DFT results

- zirconium at the coincidence-lattice interface between the (001) faces of Mo and TiN, one solute atom per 0.79 nm², matched at 8:9 surface cells, rotated by 45°, TiN strained by -0.7% and -0.7%: r²SCAN (remark: not checked against measurements; an idealized interface, with no sites tried inside the TiN) lowest segregation energy, referenced to a substitutional site in bulk Mo (negative values favour segregation) -1.54 eV
- CH₂CCHCCH₂ on a ScSi(010) surface terminated by both Sc and Si atoms (indexed with c < a < b): rev-vdW-DF2 d_min(C–Sc), adsorbate C to surface Sc 2.44 Å, d_min(C–Si), adsorbate C to surface Si 1.89 Å, longest carbon-carbon bond length in the adsorbate 1.53 Å
- dried amorphous SiO2, with strained, exposed Si and 1.4 free OH per nm², N atom (bonded to 2 C and Si, and to Si of the surface) of intact adsorbed SiMe3(NEt2), coverage 0.69 per nm²: r2SCAN ΔSCF on r2SCAN+rVV10 geometries (remark: its lab check passed, but had no case like this; one small patch, and a learned potential made the glass; the surface is metastable, as it has a lower form) N 1s core-level binding energy (CLBE, from the surface's pre-adsorption vacuum level, aligned to one measured peak) 405.84 eV
- gas-phase ClO₃F fragmenting into ClO₃ and atomic fluorine: PBE0-D3(BJ)//ωB97X-D3(BJ) (remark: not checked against measurements) bond dissociation energy at 0 K 2.65 eV
- W(CO)₆ on unpassivated, bare Mo(110), coverage 0.89 per nm², intact: vdW-DF2 (remark: partly dissociated, with a bond stretched by over 18%) d_min(W_ads-Mo_surf) 2.80 Å
- polar orthorhombic (Pca21) HfO₂ with Co on 9.38% of the cation sites and compensating vacancies on 4.69% of the O sites, stress-free, one quasi-random Hf29Co3O61 cell: r2SCAN+rVV10 density ρ 10.000 g/cc, effective polar optical phonon frequency 295 cm-1
- pseudomorphic Ti overlayer on clean TaC(100), 1 monolayer: r2SCAN+rVV10 surface work function 3.87 eV, shortest distance between the first layer and substrate C atoms 2.04 Å, Bader charge q per atom, first atomic layer 0.64 e, top-layer spin magnetic moment per atom (Hirshfeld, absolute value) 1.14 μ_B, surface d-band center vs. EF, top layer 1.11 eV
- reaction SiBr* + H* → HBr* + Si* on Si-terminated C54-TiSi2(111): harmonic transition-state theory on rev-vdW-DF2 (remark: this method missed its lab check on barriers; the surface itself rearranges; only an estimate, as no saddle converged) log10 of the reverse reaction rate per site in s⁻¹ at unit coverages and 300 °C 9.6
- H₂O(ads) → OH(ads) + H(ads) on Ir(111) at a F precoverage of 13.6 nm⁻², 1.03 nm² cell: harmonic transition-state theory on RPBE//rev-vdW-DF2 (remark: any barrier to entering the layer is left out) log₁₀ of the reaction probability per gas-surface collision at 300 °C, without blocking by the layer -9.4
- β-Si₃N₄, Nb_Si center, in its lowest form at each charge: r²SCAN (remark: the supercell may bias an open shell's anisotropy; not checked against measurements) lowest principal value of the elastic dipole tensor for q = -1, EF = E_VBM (positive = expansive) 10.2 eV, intermediate principal double-force moment of the defect (elastic dipole, positive = expansive), charge -1, Fermi level at the top of the valence band 23.6 eV, maximum principal elastic dipole, charge -1, EF − E_VBM = 0 (positive for expansion) 24.4 eV
- intermetallic Li₄Ba₃Bi₄ in No. 71, r2SCAN structure, axes a < b < c: HSE (remark: without dispersion, so weakly bound layers or chains may lie too far apart; its Fermi surface is small, so slight doping could change this greatly) mean Fermi velocity vF 4.20 ×10⁵ m/s
- InGaZnO₄ (amorphous), In atom (bonded to 5 O; 3.85 Å from the defect) at interstitial H (charge +1; as a hydroxyl; nearest metals Zn at 2.5 Å, In at 2.6 Å, Ga at 3.0 Å, In at 3.0 Å and In at 3.2 Å): r²SCAN (remark: not checked against measurements; a learned potential made the glass; includes a lasting rearrangement of the glass; without the cell's charged background, about 0.2 eV higher per unit of positive charge; with the core hole its sign may differ) initial-state ΔBE(In 1s) vs. the In mean in the defect-free film -0.01 eV, In 1s BE shift (initial state only, same atom, defective minus pristine) -0.17 eV
- SiO₂/Si(001) interface at a compressive biaxial strain of 1.5%, model's 87 Si atoms bonded to four Si in the Si in a stack: PBEsol on HSE06 geometries (remark: atoms' shifts narrowly missed their lab check; one small model of the interface; the frozen core made Si's shifts 12% too large in test molecules) mean initial-state Si 2p binding energy shift relative to the average in the Si interior -0.03 eV, minimum Si 2p binding energy shift without final-state screening, measured from the average line inside the silicon -0.49 eV, initial-state Si 2p binding energy shift (maximum value, zero at the mean line inside the Si) 0.18 eV
- dissociation of adsorbed WBr₅ into adsorbed WBr₄ and Br on W(110): r2SCAN+rVV10//rev-vdW-DF2 (remark: this method puts whole depositions too far uphill) reaction energy at infinite separation of the adsorbed species -1.24 eV
- free-standing 1T-PtS₂ monolayer with N at the S site: rev-vdW-DF2 (remark: such values missed their lab check) transition level ε(0/+) measured from the VBM -0.05 eV, transition level ε(0/+) measured down from the CBM 1.81 eV, (+1/0) charge transition level relative to the vacuum level -6.61 eV, transition level ε(-/0) measured from the VBM 1.55 eV, transition level ε(-/0) measured down from the CBM 0.21 eV, (0/-1) charge transition level relative to the vacuum level -5.01 eV
- Ta in No. 229, under a constant hydrostatic tension of 2 GPa, in shear on (112) along [-1-11], other stresses relaxed, stress and strain counted from the hydrostatic state: r²SCAN min. phonon freq. (10.5% shear strain, small-supercell q-points, excl. Γ acoustic modes, imaginary if < 0) 1.28 THz, min. phonon freq. (14% shear strain, small-supercell q-points, excl. Γ acoustic modes, imaginary if < 0) 0.82 THz